Calculated properties

With PBEsol, we obtain for Zr₃Se [Cmcm] (lattice parameters set to Ti₃Se values) a bulk modulus of 269 GPa.

Calculations on RbGeBi [P63mc] with r2SCAN yield a bulk modulus of 25 GPa.

Calculations on GaNi₂La [P6₃/mmc] with PBEsol yield a bulk modulus of 92 GPa.

With PET-MAD-S 1.6 (machine-learned potential), we obtain for LaZnGa3 [I-4m2] a bulk modulus of 77 GPa.

With AM05, we obtain for silver aluminum diselenide (AgAlSe₂) [P4₂/m] a bulk modulus of 9 GPa.

With HSE06, we obtain for Sn₂ZrLa₂ [Immm] a bulk modulus of 66 GPa.

Calculations on Sr2CoH5 [I4mm] with LDA yield a bulk modulus of 52 GPa.

Calculations on SbIn₃Se₆ [P2₁/m] with SevenNet-l3i5+D3(BJ) (machine-learned potential) yield a bulk modulus of 31 GPa.

With LDA, we obtain for PdBa₄ [Pm-3m] (lattice parameters set to Ba₄Ni values) a bulk modulus of 31 GPa.

With PET-MAD-S 1.6 (machine-learned potential), we obtain for KCsH₂I₄ [I422] a bulk modulus of 10 GPa.

With PBEsol, we obtain for HfPbRb₂Se₄ [P2/m] a bulk modulus of 38 GPa.

With PBEsol, we obtain for YWO4 [Cmmm] a bulk modulus of 193 GPa.